Computed values

Compound  Symmetry  Theory  Remark  Relative total energy (Pnnm phase taken as zero) [meV/atom]
InS  P6₃mc  GGA-PBE  doubtful: it includes the strain energy of another functional's geometry  212.3